Computed values

According to HSE06, Mn at the Sr position (Mn_{Sr}) in Aurivillius-phase SrBi2Ta2O9 (space group Cmc21) has a distance from the Mn atom to its nearest neighbour, O (charge +1) of 1.93 Å, a displacement of the Mn atom from the lattice site (charge +1) of 0.97 Å, a distance from the Mn atom to its nearest neighbour, O (charge 0) of 2.19 Å and a displacement of the Mn atom from the lattice site (charge 0) of 0.42 Å.

According to DD-RSH-CAM, Mn at the Nb position (Mn_{Nb}) in ferroelectric LiNbO3 has a distance from the Mn atom to its nearest neighbour, O (charge +2) of 1.86 Å, a displacement of the Mn atom from the lattice site (charge +2) of 0.34 Å, a distance from the Mn atom to its nearest neighbour, O (charge +1) of 1.82 Å, a displacement of the Mn atom from the lattice site (charge +1) of 0.28 Å, a distance from the Mn atom to its nearest neighbour, O (charge 0) of 1.82 Å and a displacement of the Mn atom from the lattice site (charge 0) of 0.20 Å.

At the DD-RSH-CAM level, Mn at the W position (Mn_{W}) in WO3 (space group P21/c) shows a distance from the Mn atom to its nearest neighbour, O (charge +1) of 1.78 Å, a displacement of the Mn atom from the lattice site (charge +1) of 0.91 Å, a distance from the Mn atom to its nearest neighbour, O (charge -4) of 1.87 Å, a displacement of the Mn atom from the lattice site (charge -4) of 0.18 Å, a distance from the Mn atom to its nearest neighbour, O (charge -5) of 1.81 Å and a displacement of the Mn atom from the lattice site (charge -5) of 0.11 Å.